cubic Al1 Ga1 Sn1 [F-43m, #216]
functional: r²SCAN
wavelength of the dip in reflectivity: 410 nm
reflectance at the local minimum of the reflection spectrum: 51 %